DFT results

When In3AlNSb3 (Amm2) is calculated with r2SCAN, the unit-cell edge length a is 4.232 angstrom, the unit cell dimension b is 8.643 angstrom, the lattice parameter c is 12.28 angstrom, the density is 5.550 g/cm³, the average nearest-neighbor distance is 2.426 angstrom and the shortest In–neighbor distance in the first coordination shell is 2.216 angstrom. We ran r2SCAN on MgHgZnTe3 (Pmm2, #25) and found that its unit-cell edge length a is 4.500 angstrom, its unit cell dimension b is 4.509 angstrom, its lattice parameter c is 19.22 angstrom, its density is 5.732 g/cm³ and its average nearest-neighbor distance is 2.737 angstrom. We ran r2SCAN on TaPd2 (C2/m, #12) and found that its unit-cell edge length a is 4.794 angstrom, its unit cell dimension b is 8.443 angstrom, its lattice parameter c is 2.881 angstrom, its density is 14.03 g/cm³, its average nearest-neighbor distance is 2.773 angstrom and its average distance between Ta and its 12 nearest neighbours is 2.800 angstrom. When ScCd3AlO6 (R3m, #160) (at 16 gigapascals) is calculated with HSE06, the unit-cell edge length a is 3.238 angstrom, the lattice parameter c is 44.02 angstrom, the density is 6.295 g/cm³, the average nearest-neighbor distance is 1.997 angstrom, the shortest Al–neighbor distance in the first coordination shell is 1.808 angstrom and the d_max from Al to its first coordination shell is 1.870 angstrom. We ran r2SCAN on SrCa4O5 (C2/m) (-1.6% biaxial strain in the (001) plane) and found that its unit-cell edge length a is 11.24 angstrom, its unit cell dimension b is 3.385 angstrom, its lattice parameter c is 8.489 angstrom, its density is 3.852 g/cm³, its average nearest-neighbor distance is 2.367 angstrom and its shortest Ca–neighbor distance in the first coordination shell is 2.337 angstrom. When CdAlAsSe (R3m, #160) is calculated with r2SCAN, the unit-cell edge length a is 4.120 angstrom, the lattice parameter c is 20.73 angstrom, the density is 4.794 g/cm³, the average nearest-neighbor distance is 2.483 angstrom and the average distance between As and its 4 nearest neighbours is 2.515 angstrom. When Mg2Zn3Se4Te (Imm2, #44) (at 2 gigapascals) is calculated with r2SCAN, the unit-cell edge length a is 4.091 angstrom, the unit cell dimension b is 4.112 angstrom, the lattice parameter c is 29.11 angstrom, the density is 4.666 g/cm³, the average nearest-neighbor distance is 2.491 angstrom and the shortest Zn–neighbor distance in the first coordination shell is 2.450 angstrom. When Sr5MgO6 (C2/m, #12) (+3% equibiaxial strain in (100)) is calculated with r2SCAN, the unit-cell edge length a is 6.070 angstrom, the unit cell dimension b is 11.02 angstrom, the lattice parameter c is 6.323 angstrom, the density is 4.675 g/cm³, the average nearest-neighbor distance is 2.453 angstrom and the shortest Sr–neighbor distance in the first coordination shell is 2.522 angstrom.